Computed values

harmonic transition-state theory on r2SCAN+rVV10//rev-vdW-DF2 predicts that loss of one H atom from adsorbed CH₂CH to the surface, forming CH₂C* and H*, on Si-terminated Mo₃Si(110) (remark: the same calculation in rev-vdW-DF2 missed its lab check on barriers) has a log₁₀ of the forward rate constant kf (s⁻¹) at 200 °C of 6.6, a log₁₀ of the forward rate constant kf (s⁻¹) at 300 °C of 7.7, a log₁₀ of the forward rate constant kf (s⁻¹) at 400 °C of 8.6 and a log10 of the reverse rate constant in s⁻¹ at 300 °C, per site at unit coverages of 9.9.
harmonic transition-state theory on r2SCAN+rVV10//rev-vdW-DF2 predicts that the surface reaction MoO₂Cl₂(ads) + H(ads) → MoO₂Cl(ads) + HCl(ads) on Mo(111) (remark: the same calculation in rev-vdW-DF2 missed its lab check on barriers; probably too high; only an estimate, as no saddle converged; a reactant or product has no intact minimum) has a base-10 logarithm of the per-site forward rate constant in s⁻¹ at 200 °C and unit coverages of -15.2, a base-10 logarithm of the per-site forward rate constant in s⁻¹ at 300 °C and unit coverages of -9.9 and a base-10 logarithm of the per-site forward rate constant in s⁻¹ at 400 °C and unit coverages of -6.1.